Simulation summary

| compound | system | functional | remark | change in the electron barrier on polarization switching (pointing away from the electrode minus toward it) [eV] |
|---|---|---|---|---|
| ferroelectric o-phase (Pca21) Hf0.5Zr0.5O2 (111) layer between two grounded Ti (0001) contacts | tFE = 6 cation layers, ordered cations, hcp-Ti strained to the FE lattice, abrupt monodomain model, P vs. cubic fluorite | PBEsol with a finer k-mesh on r2SCAN+rVV10 geometries | the same calculation in r2SCAN+rVV10 missed its lab check; the electrode is strained by up to 7.9%; an electrode reconstructed; includes any change in the interface's bonding | -0.10 |